Calculated properties

Formula & Space group & Functional & Result & lab value \\
\hline
CaY2Se2S2 & P2/m & r2SCAN+rVV10 & conduction-band effective mass along b 0.34 m0; effective mass mn* for electrons 2° away from [101] 0.35 m0; effective mass mn* for electrons 2° away from [10−1] 1.1 m0 & - \\
Ag2 Al2 Bi2 Cl8 S3 & P-62c & r2SCAN+rVV10 & incompressibility 25 GPa & - \\
CoNiSn6 & C2/m & r2SCAN & ε2 at 3 eV excluding the intraband (Drude) term 20; ε2 at 5 eV excluding the intraband (Drude) term 5.9 & - \\
Cs12NbIn6As9 & P-1 & r2SCAN+rVV10 & formation energy relative to the convex hull 0.0 meV atom⁻¹; E_coh 2.77 eV atom⁻¹; crystallographic density Dx 4.98 g/cc & density = 4.952 g/cm³ (triclinic, calculated from X-ray cell) \\
Al1 Au3 Ca2 Ge4 & P-4m2 & r2SCAN & ΔEf -0.47 eV atom⁻¹ & - \\
Cu1 Ge2 La1 Mn1 & I-4m2 & r2SCAN & Re εr at 633 nm wavelength 5.8; optical dielectric constant (imaginary part, 633 nm) 20 & - \\
CoNiGa3 & P2/m & r2SCAN & ΔEf -0.26 eV atom⁻¹ & - \\
Ge3 K1 O9 Sb1 & P-6c2 & r2SCAN & ΔEf -1.81 eV atom⁻¹ & - \\
Ho1 K1 O12 P4 & C2/c & r2SCAN & modulus of rigidity (G) 33.7 GPa; E 78.9 GPa; Poisson's ratio σ 0.17; crystallographic density Dx 3.71 g/cc; bulk modulus B 38.2 GPa; universal anisotropy factor AU 0.50 & - \\
Ir2 Pd1 Sc4 Zn1 & R-3m & r2SCAN & CIELAB lightness 71; color coordinate a* 1; colour coordinate b* 10; chroma (C*ab) 10 & - \\
Cd1 Cl6 In2 Sr1 & P4mm & r2SCAN+rVV10 & calculated min. direct gap 3.89 eV & - \\
Ba1 Ge2 Ir1 Pt1 & I-4m2 & r2SCAN & nearest-neighbour bond length d(Ir–Ge) 2.48 Å; nearest-neighbour bond length d(Pt–Ge) 2.48 Å; nearest-neighbour bond length d(Ba–Ge) 3.46 Å & - \\